Relaxed structures from a DFT study of interstitial H near the interface of Si3N4 on GaN(1-100)

They can include metastable forms and reference structures, such as a clean host or a free molecule. Learned potentials proposed many of the starting structures, and made any amorphous part.

A periodic cell (Ga80H19N150Si50, charge +1), relaxed in r2SCAN:
299
Lattice="12.7344 0 0 0 10.3688 0 -0.7444 -0.0573 24.4299" pbc="T T T"
H 7.716 9.918 0.002
Ga 4.686 2.428 0.457
Ga 10.941 2.443 0.547
Ga 7.786 2.594 0.465
N 4.556 4.475 0.533
N 1.421 9.609 0.603
Ga 1.466 2.527 0.663
N 1.293 4.569 0.694
N 7.694 4.609 0.709
N 10.841 9.691 0.703
N 10.828 4.457 0.76
Ga 1.273 7.69 0.918
Ga 10.833 7.726 0.948
Ga 4.556 7.753 0.94
N 4.734 9.693 0.853
Ga 7.713 7.718 0.977
N 7.769 9.656 0.987
N 9.338 1.95 1.549
Ga 12.539 10.333 1.528
N 3.093 1.929 1.595
N 12.546 1.917 1.557
N 6.252 1.992 1.582
Ga 2.95 5.134 1.584
Ga 3.031 10.339 1.641
Ga 9.353 0.013 1.75
Ga 6.104 5.128 1.698
Ga 12.446 5.141 1.705
N 2.91 7.086 1.749
Ga 6.218 0.056 1.802
Ga 9.277 5.137 1.756
N 6.102 7.064 1.843
N 9.281 7.075 1.887
N 12.416 7.101 1.854
Ga 12.523 2.538 3.442
Ga 3.022 2.557 3.447
N 2.969 4.511 3.442
N 12.527 9.715 3.424
Ga 6.181 2.57 3.461
Ga 9.339 2.554 3.454
N 6.127 4.507 3.517
N 12.492 4.489 3.518
N 2.976 9.696 3.471
N 9.305 4.493 3.558
Ga 2.936 7.733 3.572
Ga 6.128 7.749 3.628
Ga 12.478 7.758 3.629
N 6.166 9.711 3.59
N 9.355 9.711 3.56
Ga 9.31 7.75 3.659
N 1.401 1.928 4.369
N 4.59 1.927 4.409
N 7.76 1.929 4.414
N 10.938 1.922 4.394
Ga 1.372 5.137 4.41
Ga 4.533 5.152 4.435
Ga 1.377 10.345 4.384
Ga 4.551 10.346 4.444
Ga 10.963 10.343 4.429
Ga 10.911 5.139 4.469
Ga 7.715 5.151 4.47
N 1.353 7.094 4.483
N 4.52 7.104 4.495
N 7.71 7.101 4.533
N 10.902 7.093 4.537
Ga 7.761 10.35 4.478
Ga 1.387 2.554 6.236
N 1.376 9.695 6.228
Ga 10.935 2.548 6.261
Ga 4.573 2.566 6.262
Ga 7.75 2.562 6.272
N 1.381 4.505 6.256
N 4.551 4.516 6.273
N 7.722 4.508 6.296
N 10.912 4.497 6.3
Ga 1.364 7.737 6.306
Ga 4.539 7.748 6.32
Ga 7.72 7.744 6.347
Ga 10.907 7.734 6.349
N 4.544 9.703 6.27
N 7.752 9.698 6.289
N 10.953 9.691 6.266
N -0.196 1.911 7.186
N 2.974 1.927 7.183
N 6.156 1.934 7.209
N 9.346 1.915 7.194
Ga -0.214 5.129 7.196
Ga 2.965 5.149 7.205
Ga 9.312 5.135 7.226
Ga 6.136 5.154 7.223
N 2.949 7.101 7.223
N 6.124 7.107 7.245
N 9.307 7.088 7.248
N 12.511 7.084 7.221
Ga -0.193 10.326 7.189
Ga 2.95 10.341 7.177
Ga 6.148 10.349 7.166
Ga 9.355 10.331 7.175
Ga -0.191 2.527 9.045
Ga 9.345 2.544 9.046
Ga 2.983 2.576 9.029
N -0.209 4.477 9.033
Ga -0.242 7.717 9.042
Ga 2.952 7.749 9.044
N -0.181 9.672 9.026
N 2.96 9.704 9.01
N 6.151 9.717 8.977
N 9.346 9.672 8.986
Ga 6.164 2.585 9.063
N 2.984 4.524 9.052
N 6.144 4.527 9.061
N 9.292 4.492 9.065
Ga 9.286 7.718 9.078
Ga 6.132 7.763 9.073
Ga 4.566 0.025 9.868
Ga 10.911 5.087 9.942
N 10.892 7.039 9.94
N 1.352 7.083 9.946
Ga 7.757 10.344 9.871
Ga 10.937 10.279 9.908
N 1.42 1.898 9.987
N 7.762 1.937 9.997
N 10.948 1.865 9.965
N 4.555 1.983 10.006
Ga 1.379 5.124 9.957
Ga 7.708 5.148 10.038
Ga 4.576 5.168 10.011
N 4.533 7.119 9.981
N 7.693 7.098 10.037
Ga 1.398 10.313 9.989
N 7.759 9.677 11.641
N 4.615 9.771 11.643
N 10.898 4.39 11.748
Ga 1.296 7.725 11.747
N 10.951 9.576 11.694
Ga 10.971 2.448 11.814
Ga 1.459 2.516 11.823
N 1.407 4.459 11.784
Ga 10.835 7.634 11.759
Ga 4.489 7.813 11.776
Ga 7.798 2.591 11.853
Ga 4.571 2.667 11.861
N 7.657 4.543 11.904
N 4.608 4.613 11.883
Ga 7.649 7.754 11.889
N 1.434 9.682 11.856
Ga 6.227 0.045 12.539
N 6.174 1.965 12.647
N -0.301 6.945 12.638
Ga 9.36 10.137 12.618
N -0.096 1.841 12.741
Ga -0.237 4.949 12.693
N 2.855 7.097 12.706
Ga -0.227 10.235 12.745
N 9.385 1.727 12.79
Ga 9.332 4.956 12.777
Ga 2.943 5.163 12.757
N 9.27 6.938 12.767
Ga 3.138 10.325 12.76
N 5.999 7.367 12.938
N 3.036 1.922 12.974
Ga 6.122 5.296 13.036
H 6.166 2.144 13.653
H 11.996 9.9 14.149
Si 2.67 7.977 14.227
N 3.836 9.169 14.154
N 8.973 9.204 14.217
N -0.323 4.028 14.338
Si -0.298 7.393 14.305
Si -0.116 2.369 14.437
N 9.294 3.88 14.367
N 3.162 4.347 14.418
Si 9.28 7.544 14.438
Si 5.452 8.557 14.353
N 6.369 9.972 14.371
Si 9.579 2.191 14.503
Si 2.925 2.659 14.625
N 1.052 8.425 14.624
N 6.019 4.998 14.995
N 10.883 7.503 14.965
N 11.167 1.775 15.137
Si 7.873 10.043 15.183
N 1.402 2.136 15.382
N 0.28 6.259 15.444
H 11.166 0.833 15.513
Si 4.475 4.427 15.523
N 8.422 6.327 15.495
N 8.577 1.235 15.628
N 2.88 7.135 15.689
N 4.27 2.648 15.806
Si 9.164 4.687 15.842
Si -0.384 4.795 15.837
N 5.576 7.58 15.757
Si 6.761 6.313 16.031
H 10.932 7.304 15.957
Si 1.278 7.415 16.09
H 7.317 3.529 16.472
N 10.762 4.848 16.511
N 7.687 9.056 16.553
Si 4.197 7.115 16.689
H 6.714 8.794 16.686
N 2.244 0.108 16.885
N 8.248 3.569 16.889
H 1.599 4.687 17.016
N 4.262 5.37 16.991
Si 1.698 1.761 17.082
N 0.645 4.376 17.19
Si 8.637 1.891 17.287
Si 4.449 2.242 17.467
N 0.783 8.015 17.559
H 9.901 9.785 17.594
Si 1.042 9.702 17.817
N 6.61 6.267 17.9
N 12.049 9.963 17.946
N 4.788 0.602 18.031
Si 8.522 9.474 17.953
N 2.861 2.528 18.14
Si 10.819 5.365 18.106
N 3.843 8.105 18.077
Si 3.445 9.838 18.103
N 5.629 3.294 18.24
N 7.742 0.681 18.314
N 10.11 2.122 18.274
Si 5.375 5.099 18.252
N 10.882 7.054 18.293
N 0.307 1.959 18.48
Si 12.075 8.208 18.467
Si 11.385 0.985 18.749
Si 0.382 3.788 18.766
H 2.332 6.219 18.835
Si 6.213 0.281 19.04
N 9.316 5.145 18.986
N 8.454 8.092 18.973
N 11.572 4.262 19.221
N 2.069 9.857 19.222
H 0.852 1.546 19.271
Si 6.853 7.515 19.284
Si 9.962 3.54 19.424
Si 9.527 6.859 19.406
Si 3.42 7.004 19.409
N 6.034 9.012 19.421
N 4.754 5.855 19.709
Si 5.811 2.781 19.91
Si 2.796 2.943 19.857
N 1.6 4.226 19.908
H 7.514 4.374 19.9
N -0.158 8.353 20.077
H 5.347 8.946 20.169
N 10.994 0.416 20.382
N 6.021 1.186 20.512
N 4.33 3.28 20.514
Si 1.472 8.922 20.51
N 6.962 3.859 20.591
N 2.815 7.838 20.807
N 2.058 1.837 20.922
N 9.448 2.839 20.932
H 12.026 3.411 21.021
N 9.985 6.901 21.017
N 6.882 7.222 21.009
Si 4.792 4.818 21.128
H 2.644 1.065 21.212
H 10.692 6.189 21.223
Si 11.859 9.475 21.186
H 7.053 6.269 21.295
N -0.643 2.513 21.484
Si 1.752 5.016 21.481
Si 10.601 1.706 21.564
N 0.687 9.8 21.787
Si 8.019 3.246 21.889
N 3.353 5.21 21.89
Si 0.937 2.335 22.138
Si 5.886 1.019 22.305
N 1.159 6.413 22.367
Si 9.779 7.825 22.407
Si 6.935 8.272 22.45
H 11.539 3.891 22.519
Si 2.623 7.475 22.512
N 1.182 3.932 22.633
N 8.516 9.038 22.644
N 10.989 9.045 22.565
N 5.582 4.857 22.698
N 5.737 9.593 22.665
N 7.12 2.111 22.909
N 8.445 4.614 22.86
N 11.438 4.848 22.86
N 2.683 9.203 23.091
N 10.14 1.321 23.199
N 4.427 1.267 23.301
Si 0.316 5.213 23.437
Si 4.075 5.303 23.445
Si 9.834 10.02 23.402
Si 1.206 10.088 23.376
N 1.014 1.4 23.542
Si 6.993 5.342 23.539
Si 4.182 9.934 23.533
Si 9.943 5.158 23.596
N 9.888 6.819 23.748
N 3.748 6.94 23.68
N 6.896 7.039 23.656
H -0.01 6.778 24.112

A periodic cell (Ga80H19N150Si50, net moment 1 μB), relaxed in r2SCAN:
299
Lattice="12.7344 0 0 0 10.3688 0 -0.7444 -0.0573 24.4299" pbc="T T T"
Ga 4.688 2.418 0.462
Ga 7.784 2.588 0.458
N 4.55 4.463 0.524
Ga 10.938 2.452 0.574
N 1.411 9.587 0.597
Ga 1.466 2.519 0.717
N 1.285 4.559 0.706
N 7.684 4.605 0.693
N 10.841 9.69 0.676
N 10.82 4.464 0.758
N 4.735 9.684 0.844
Ga 1.271 7.678 0.932
Ga 4.549 7.744 0.935
Ga 10.832 7.722 0.93
Ga 7.706 7.715 0.966
N 7.766 9.652 0.973
N 9.334 1.944 1.54
Ga 12.534 10.323 1.535
N 3.101 1.92 1.61
N 12.539 1.909 1.566
N 6.254 1.984 1.575
Ga 2.95 5.123 1.594
Ga 3.032 10.33 1.648
Ga 9.351 0.006 1.74
Ga 6.097 5.121 1.695
Ga 12.437 5.14 1.718
N 2.908 7.076 1.748
Ga 6.218 0.048 1.8
Ga 9.264 5.136 1.754
N 6.099 7.058 1.833
N 9.28 7.075 1.867
N 12.409 7.099 1.851
N 2.966 4.504 3.446
N 12.522 9.709 3.422
Ga 9.333 2.549 3.459
Ga 12.519 2.533 3.46
Ga 3.022 2.551 3.464
Ga 6.178 2.563 3.463
N 6.123 4.501 3.511
N 12.485 4.483 3.523
N 2.974 9.686 3.472
N 9.354 9.707 3.549
N 9.299 4.489 3.551
Ga 2.933 7.726 3.577
Ga 6.124 7.744 3.623
Ga 9.307 7.746 3.649
Ga 12.472 7.754 3.632
N 6.163 9.705 3.585
N 1.399 1.922 4.375
N 4.592 1.921 4.415
N 7.756 1.924 4.413
N 10.93 1.918 4.397
Ga 1.368 5.131 4.417
Ga 4.531 5.146 4.438
Ga 1.374 10.339 4.387
Ga 4.55 10.341 4.447
Ga 10.957 10.34 4.43
Ga 7.709 5.147 4.471
Ga 10.902 5.135 4.472
N 1.348 7.088 4.481
N 4.52 7.098 4.492
N 7.708 7.096 4.524
N 10.895 7.089 4.532
Ga 7.759 10.346 4.474
Ga 1.384 2.551 6.245
N 1.371 9.692 6.229
Ga 10.93 2.546 6.267
Ga 4.57 2.563 6.269
Ga 7.745 2.559 6.275
N 1.377 4.503 6.261
N 4.548 4.513 6.275
N 7.717 4.506 6.296
N 10.906 4.495 6.301
Ga 1.359 7.735 6.307
Ga 4.536 7.746 6.32
Ga 7.716 7.742 6.342
Ga 10.901 7.733 6.347
N 4.541 9.7 6.271
N 7.748 9.696 6.285
N 10.947 9.69 6.265
N -0.201 1.91 7.191
N 2.972 1.926 7.19
N 6.153 1.933 7.214
N 9.34 1.915 7.198
Ga -0.22 5.128 7.199
Ga 2.961 5.148 7.208
Ga 9.306 5.135 7.228
Ga 6.132 5.154 7.225
N 2.946 7.101 7.222
N 6.122 7.106 7.244
N 9.301 7.087 7.246
N 12.505 7.083 7.219
Ga -0.198 10.326 7.189
Ga 2.946 10.341 7.178
Ga 6.144 10.349 7.166
Ga 9.349 10.332 7.175
Ga -0.196 2.53 9.049
Ga 2.978 2.579 9.035
N -0.215 4.48 9.036
Ga -0.248 7.72 9.041
Ga 2.947 7.751 9.043
N -0.186 9.675 9.027
N 2.955 9.706 9.012
N 6.146 9.719 8.978
N 9.339 9.674 8.986
Ga 9.339 2.547 9.051
Ga 6.158 2.587 9.067
N 2.98 4.526 9.056
N 6.139 4.53 9.065
N 9.287 4.495 9.068
Ga 9.279 7.722 9.075
Ga 6.127 7.765 9.072
Ga 4.561 0.03 9.868
Ga 7.751 -0.021 9.87
Ga 10.905 5.091 9.944
N 10.885 7.043 9.938
N 1.347 7.087 9.944
Ga 10.931 10.286 9.905
N 1.414 1.904 9.994
N 7.756 1.941 10.001
N 10.943 1.871 9.97
N 4.55 1.988 10.013
Ga 1.373 5.128 9.958
Ga 4.57 5.172 10.014
Ga 7.703 5.153 10.04
N 4.529 7.123 9.982
N 7.688 7.102 10.039
Ga 1.392 10.32 9.99
N 7.752 9.684 11.641
N 4.608 9.779 11.643
Ga 1.291 7.736 11.741
N 10.942 9.585 11.69
Ga 1.455 2.524 11.831
Ga 10.969 2.457 11.819
N 10.895 4.399 11.752
N 1.401 4.469 11.787
Ga 10.826 7.645 11.753
Ga 4.483 7.822 11.774
Ga 7.792 2.599 11.854
Ga 4.56 2.674 11.868
N 4.603 4.621 11.888
N 7.652 4.551 11.908
Ga 7.642 7.761 11.888
N 1.427 9.691 11.857
Ga 6.219 0.054 12.537
N -0.308 6.965 12.632
Ga 9.353 10.148 12.614
N 6.168 1.974 12.651
Ga -0.242 4.965 12.697
N 2.848 7.107 12.704
Ga -0.236 10.246 12.743
N 9.378 1.736 12.79
N -0.101 1.849 12.751
Ga 9.327 4.965 12.777
Ga 2.936 5.171 12.76
N 9.264 6.947 12.769
Ga 3.131 10.338 12.763
N 5.993 7.376 12.94
N 3.028 1.931 12.985
Ga 6.117 5.303 13.036
H 6.16 2.15 13.658
H 11.965 9.892 14.135
Si 2.666 7.991 14.221
N 3.835 9.178 14.153
N 8.967 9.215 14.214
N -0.318 4.043 14.342
Si -0.304 7.431 14.293
N 9.294 3.891 14.368
N 3.154 4.357 14.421
Si 9.276 7.556 14.438
Si 5.448 8.562 14.351
N 6.363 9.98 14.369
Si 9.574 2.201 14.501
Si -0.115 2.382 14.451
Si 2.906 2.668 14.641
N 1.053 8.458 14.617
N 6.016 5.005 14.996
N 10.878 7.522 14.965
N 11.158 1.783 15.132
Si 7.867 10.053 15.178
N 1.392 2.154 15.399
N 0.279 6.293 15.415
H 11.16 0.84 15.506
Si 4.469 4.432 15.52
N 8.422 6.336 15.499
N 8.565 1.247 15.622
N 2.874 7.147 15.682
N 4.268 2.66 15.803
Si 9.172 4.697 15.844
Si -0.366 4.829 15.831
N 5.573 7.586 15.757
Si 6.759 6.316 16.029
H 10.933 7.298 15.951
Si 1.273 7.443 16.081
H 7.314 3.545 16.442
N 10.774 4.855 16.506
N 7.68 9.064 16.547
Si 4.189 7.122 16.683
H 6.707 8.803 16.679
N 2.231 0.116 16.886
N 8.236 3.583 16.879
N 4.256 5.38 16.988
Si 1.618 1.76 17.128
H 1.599 4.86 17.072
N 0.655 4.51 17.21
Si 8.622 1.904 17.278
Si 4.426 2.247 17.46
N 0.801 8.018 17.565
H 9.896 9.791 17.58
Si 1.043 9.719 17.832
N 6.608 6.267 17.903
Si 8.521 9.484 17.944
N 12.043 9.948 17.904
N 4.781 0.605 18.018
N 2.845 2.523 18.139
Si 10.856 5.357 18.107
N 3.835 8.106 18.074
Si 3.433 9.848 18.09
N 5.619 3.297 18.231
Si 5.367 5.101 18.248
N 7.733 0.686 18.308
N 0.223 2.013 18.28
N 10.084 2.131 18.258
N 10.898 7.049 18.289
Si 12.082 8.214 18.448
Si 11.465 1.046 18.628
Si 0.373 3.733 18.698
H 2.317 6.205 18.849
Si 6.202 0.283 19.023
N 9.331 5.143 18.965
N 8.46 8.095 18.961
N 11.581 4.241 19.228
N 2.084 9.863 19.228
Si 6.857 7.518 19.27
Si 9.968 3.539 19.393
Si 9.531 6.854 19.377
Si 3.407 7.006 19.4
N 6.037 9.013 19.406
N 4.741 5.857 19.706
Si 2.777 2.908 19.846
Si 5.808 2.783 19.898
N 1.562 4.17 19.916
H 7.531 4.357 19.877
N -0.149 8.374 20.061
H 5.34 8.941 20.143
N 11.052 0.463 20.326
N 6.005 1.183 20.5
H -0.187 2.079 20.462
N 4.324 3.282 20.495
Si 1.482 8.94 20.507
N 6.992 3.829 20.567
N 2.804 7.83 20.806
N 9.489 2.856 20.936
N 2.153 1.819 21.004
N 9.979 6.885 20.994
N 6.883 7.222 20.994
Si 4.752 4.816 21.113
H -0.637 3.465 21.189
H 10.679 6.165 21.186
Si 11.873 9.5 21.152
H 2.804 1.111 21.319
N -0.516 2.463 21.349
H 7.016 6.263 21.279
Si 10.579 1.67 21.522
Si 1.723 4.996 21.461
N 0.688 9.815 21.788
Si 8.028 3.24 21.876
N 3.321 5.196 21.888
Si 1.093 2.321 22.224
Si 5.886 1.012 22.289
N 1.126 6.395 22.352
Si 9.787 7.824 22.374
Si 6.938 8.266 22.436
Si 2.607 7.457 22.502
N 10.984 9.056 22.514
N 8.521 9.033 22.628
N 1.178 3.926 22.663
N 5.568 4.859 22.673
N 5.739 9.585 22.654
H 11.505 3.752 22.831
N 8.438 4.613 22.85
N 7.129 2.1 22.891
N 11.433 4.76 22.865
N 2.68 9.189 23.088
N 10.191 1.323 23.163
N 4.426 1.257 23.288
Si 4.061 5.289 23.438
Si 9.846 10.02 23.379
Si 1.204 10.063 23.385
Si 0.313 5.214 23.459
Si 6.979 5.336 23.524
Si 4.184 9.922 23.526
N 1.032 1.382 23.594
Si 9.93 5.153 23.592
N 6.902 7.033 23.643
N 9.936 6.815 23.713
N 3.729 6.925 23.673
H -0.029 6.733 24.128
H 6.966 9.861 24.42

A periodic cell (Ga80H19N150Si50, net moment 1 μB), relaxed in r2SCAN:
299
Lattice="12.7344 0 0 0 10.3688 0 -0.7444 -0.0573 24.4299" pbc="T T T"
Ga 10.941 2.44 0.53
Ga 7.795 2.597 0.457
N 4.553 4.487 0.534
Ga 4.654 2.477 0.552
N 1.421 9.596 0.593
Ga 1.452 2.518 0.667
N 10.829 4.456 0.749
N 1.295 4.562 0.686
N 7.691 4.607 0.699
N 10.842 9.681 0.685
N 4.744 9.715 0.807
Ga 1.269 7.68 0.908
Ga 10.837 7.718 0.935
Ga 4.552 7.756 0.939
Ga 7.721 7.716 0.971
N 7.778 9.653 0.976
N 9.336 1.947 1.534
N 6.247 1.978 1.544
Ga 12.538 10.326 1.525
N 3.078 1.927 1.611
N 12.538 1.911 1.551
Ga 2.94 5.142 1.592
Ga 3.021 10.335 1.634
Ga 9.363 0.01 1.745
Ga 6.111 5.143 1.701
Ga 9.283 5.133 1.75
Ga 12.444 5.136 1.7
N 2.912 7.093 1.746
Ga 6.226 0.042 1.795
N 6.105 7.077 1.836
N 12.416 7.095 1.848
N 9.284 7.071 1.877
Ga 12.519 2.535 3.441
Ga 9.34 2.552 3.45
N 2.966 4.511 3.442
N 12.527 9.711 3.417
Ga 3.009 2.559 3.468
Ga 6.18 2.565 3.46
N 6.128 4.503 3.507
N 9.305 4.49 3.55
N 12.492 4.485 3.512
N 2.98 9.694 3.461
Ga 2.935 7.732 3.574
Ga 6.129 7.749 3.63
Ga 12.478 7.755 3.624
N 6.164 9.711 3.578
N 9.357 9.708 3.552
Ga 9.313 7.747 3.653
N 1.393 1.924 4.373
N 4.59 1.928 4.405
N 7.758 1.927 4.403
N 10.934 1.92 4.391
Ga 1.367 5.136 4.414
Ga 4.533 5.151 4.435
Ga 1.376 10.341 4.381
Ga 4.549 10.347 4.442
Ga 10.964 10.341 4.427
Ga 7.717 5.149 4.469
Ga 10.911 5.136 4.467
N 1.352 7.093 4.48
N 4.522 7.103 4.491
N 7.712 7.098 4.527
N 10.902 7.09 4.532
Ga 7.763 10.349 4.471
Ga 1.384 2.554 6.242
N 1.376 9.695 6.225
Ga 10.934 2.548 6.261
Ga 4.572 2.567 6.265
Ga 7.748 2.562 6.27
N 1.38 4.506 6.258
N 4.552 4.517 6.272
N 7.722 4.508 6.293
N 10.912 4.497 6.297
Ga 1.363 7.737 6.305
Ga 4.539 7.749 6.32
Ga 7.721 7.745 6.344
Ga 10.907 7.734 6.346
N 4.544 9.704 6.266
N 7.751 9.698 6.282
N 10.952 9.691 6.263
Ga 6.147 -0.018 7.164
N -0.199 1.911 7.189
N 2.974 1.929 7.185
N 6.156 1.936 7.208
N 9.344 1.917 7.192
Ga -0.215 5.13 7.197
Ga 9.312 5.136 7.226
Ga 2.964 5.15 7.206
Ga 6.136 5.156 7.223
N 2.95 7.103 7.221
N 6.125 7.109 7.243
N 9.306 7.089 7.246
N 12.51 7.085 7.219
Ga -0.193 10.328 7.187
Ga 2.95 10.344 7.176
Ga 9.354 10.333 7.172
Ga -0.192 2.531 9.048
Ga 9.345 2.548 9.047
Ga 2.983 2.58 9.032
N -0.21 4.481 9.034
Ga -0.242 7.721 9.041
Ga 2.951 7.753 9.043
N -0.181 9.676 9.025
N 2.959 9.708 9.01
N 6.15 9.72 8.975
N 9.344 9.676 8.983
Ga 6.162 2.589 9.064
N 2.984 4.528 9.053
N 6.144 4.532 9.062
N 9.293 4.495 9.065
Ga 9.285 7.722 9.075
Ga 6.131 7.766 9.072
Ga 4.566 0.032 9.867
Ga 7.755 -0.02 9.868
Ga 10.911 5.091 9.945
N 10.891 7.043 9.938
N 1.352 7.088 9.945
Ga 10.936 10.286 9.904
N 1.419 1.905 9.992
N 7.761 1.942 9.997
N 10.948 1.871 9.968
N 4.555 1.989 10.01
Ga 1.378 5.13 9.958
Ga 4.575 5.173 10.012
Ga 7.709 5.153 10.038
N 4.533 7.125 9.981
N 7.693 7.103 10.037
Ga 1.397 10.321 9.99
N 7.757 9.684 11.638
N 4.614 9.78 11.643
Ga 1.296 7.736 11.743
N 10.949 9.585 11.688
Ga 1.46 2.525 11.83
Ga 10.975 2.457 11.818
N 10.902 4.399 11.752
N 1.406 4.47 11.785
Ga 10.833 7.644 11.755
Ga 4.488 7.822 11.775
Ga 7.799 2.598 11.853
Ga 4.566 2.674 11.867
N 4.609 4.622 11.885
N 7.659 4.55 11.905
Ga 7.649 7.761 11.888
N 1.432 9.692 11.857
Ga 6.226 0.054 12.538
N 6.174 1.974 12.649
N -0.302 6.963 12.636
Ga 9.36 10.147 12.612
Ga -0.235 4.963 12.701
N 2.854 7.107 12.706
Ga -0.23 10.247 12.745
N 9.384 1.735 12.788
N -0.094 1.851 12.75
Ga 9.333 4.962 12.779
Ga 2.942 5.172 12.759
N 9.27 6.945 12.767
Ga 3.137 10.338 12.762
N 5.999 7.376 12.938
N 3.035 1.931 12.983
Ga 6.123 5.303 13.033
H 6.167 2.151 13.655
H 11.97 9.896 14.137
Si 2.669 7.992 14.224
N 3.84 9.178 14.153
N 8.971 9.21 14.208
N -0.306 4.045 14.347
Si -0.299 7.425 14.299
N 9.301 3.888 14.367
N 3.162 4.355 14.417
Si 9.281 7.552 14.437
Si 5.455 8.563 14.35
N 6.371 9.98 14.37
Si 9.583 2.197 14.5
Si -0.106 2.384 14.452
Si 2.911 2.667 14.641
N 1.056 8.457 14.62
N 6.022 5.003 14.991
N 10.882 7.519 14.967
N 11.167 1.784 15.13
Si 7.877 10.05 15.178
N 1.401 2.15 15.398
N 0.284 6.292 15.427
H 11.17 0.853 15.53
Si 4.476 4.432 15.517
N 8.429 6.331 15.495
N 8.58 1.24 15.622
N 2.877 7.151 15.686
N 4.272 2.66 15.805
Si 9.181 4.691 15.847
Si -0.358 4.824 15.842
N 5.58 7.584 15.753
Si 6.767 6.313 16.024
H 10.935 7.286 15.951
Si 1.276 7.447 16.09
H 7.33 3.521 16.425
N 10.78 4.848 16.511
N 7.693 9.053 16.542
Si 4.197 7.125 16.679
H 6.719 8.797 16.678
N 2.225 0.117 16.904
N 8.244 3.573 16.877
N 4.266 5.381 16.982
Si 1.612 1.767 17.134
H 1.591 4.869 17.102
N 0.652 4.5 17.227
Si 8.65 1.897 17.282
Si 4.423 2.245 17.461
N 0.8 8.026 17.572
H 9.913 9.773 17.569
Si 1.031 9.726 17.846
N 6.616 6.264 17.9
Si 8.54 9.471 17.938
N 12.042 9.954 17.934
N 4.781 0.601 18.013
N 2.85 2.516 18.147
Si 10.862 5.345 18.115
N 3.842 8.111 18.072
Si 3.428 9.846 18.092
N 5.609 3.296 18.242
Si 5.374 5.1 18.241
N 7.748 0.675 18.295
N 0.239 2.008 18.283
N 10.101 2.128 18.268
N 10.898 7.04 18.286
Si 12.075 8.213 18.453
Si 11.492 1.056 18.695
Si 0.376 3.718 18.723
H 2.329 6.203 18.8
Si 6.215 0.276 18.987
N 9.333 5.135 18.97
N 8.467 8.088 18.966
N 11.582 4.233 19.243
Si 6.866 7.515 19.266
N 2.077 9.852 19.252
Si 9.965 3.526 19.404
Si 9.539 6.844 19.382
Si 3.408 6.992 19.381
N 6.049 9.013 19.392
N 4.745 5.851 19.695
Si 5.791 2.79 19.902
Si 2.769 2.913 19.852
N 1.596 4.215 19.895
H 7.515 4.353 19.878
N -0.168 8.348 20.07
H 5.299 8.932 20.072
N 11.028 0.449 20.344
N 6.019 1.179 20.471
N 4.314 3.28 20.535
Si 1.461 8.883 20.508
H 1.996 0.88 20.602
N 6.963 3.85 20.577
N 2.803 7.803 20.79
N 9.448 2.831 20.922
H 12.072 3.327 20.946
N 2.127 1.806 20.989
N 9.976 6.881 21.003
N 6.865 7.226 20.997
Si 4.777 4.828 21.115
H 10.679 6.165 21.209
Si 11.857 9.502 21.152
H 7.008 6.268 21.283
Si 10.603 1.695 21.547
N -0.646 2.511 21.549
Si 1.747 4.992 21.453
N 0.688 9.799 21.773
Si 8.027 3.24 21.867
N 3.348 5.255 21.884
Si 0.946 2.303 22.144
Si 5.949 0.981 22.216
N 1.145 6.383 22.352
Si 9.79 7.818 22.384
Si 6.952 8.254 22.442
H 3.616 1.585 22.459
H 11.553 3.879 22.47
Si 2.626 7.407 22.484
N 10.984 9.053 22.528
N 1.232 3.9 22.631
N 8.516 9.028 22.628
N 5.581 4.851 22.685
N 5.746 9.608 22.675
N 7.105 2.094 22.882
N 8.446 4.6 22.854
N 11.451 4.828 22.851
N 4.33 1.269 23.142
N 2.667 9.158 23.069
N 10.124 1.312 23.181
Si 0.328 5.177 23.424
Si 4.082 5.304 23.442
Si 9.836 10.014 23.387
Si 1.197 10.065 23.368
Si 6.996 5.332 23.529
Si 4.159 9.864 23.487
N 1.028 1.379 23.558
Si 9.956 5.15 23.582
N 6.896 7.031 23.649
N 9.896 6.814 23.729
N 3.765 6.943 23.677
H 0.012 6.776 24.095
H 6.995 9.864 24.425
